Q: What does DFT-HSE06 give for rhombohedral MoCa2BaO6 (R-3)?
A: The calculated energy gap is 4.00 eV.

Task: estimate the DFT-HSE06 result for C4H4N2S2 (P21/c).
Answer: calculated energy gap 3.28 eV

Task: estimate the DFT-HSE06 result for monoclinic CoTlKCl4 (P21/m).
Answer: calculated energy gap 4.27 eV

Task: estimate the DFT-HSE06 result for C28H24N2S2 (P-1).
Answer: calculated energy gap 2.73 eV